- HfTe3 (space group P21/m): LDA net magnetic moment μ 0.00 μB per atom
- Y2SiTe (space group R-3m): r2SCAN, for its lowest face surface formation energy per unit area 0.68 J/m^2, work function 3.94 eV